Compound	Case	Method	Remark	Result
amorphous In-Ga-Zn oxide (In:Ga:Zn = 1:3:2)	Ga atom (bonded to 4 O at 1.85 to 2.00 Å), defect-free, quenched sample 2	HSE06 on r2SCAN geometries	such values missed their lab check; a learned potential made the glass	⁷¹Ga NMR quadrupolar coupling parameter C_Q 23.9 MHz
fluorinated rutile SnO2(110) (4.7 terminal F/nm², 4.7 bridging F/nm²)	etch step *SnF + HCl(g) → *SnF-Cl + H (on 1 F) (HCl splitting its H-Cl bond), cell area 1.29 nm²	r2SCAN+rVV10	not checked against measurements; sensitive to the slab's thickness	activation energy from the adsorbed state 1.09 eV; energy of the transition state relative to the isolated reactants 0.75 eV
gallium zinc oxide (amorphous, 5 Ga per 1 Zn)	O atom (bonded to 2 Ga and 1 Zn at 1.86 to 1.92 Å), non-defective cell, melt-quench realization 2	r²SCAN	such values missed their lab check; a learned potential made the glass	¹⁷O C_Q 4.85 MHz; EFG asymmetry parameter η 0.44
(-111)-oriented monoclinic HfO2 after surface hydroxylation (2.3 × 10¹⁴ terminal and 2.3 × 10¹⁴ bridging OH groups/cm²)	surface Hf atom (bonded to 6 O, and to Cl of the adsorbate; 1.6 Å below the adsorbate-free surface's top heavy atom; one of 2 alike) beside intact adsorbed TaCl5, 0.76 nm⁻² coverage	HSE06 ΔSCF on r2SCAN+rVV10 geometries	its lab check passed, but had no case like this; a bond of the surface opens; less sure for a transition metal in a compound	E_B(Hf 4f7/2) − E_B(substrate Hf 4f7/2) 0.23 eV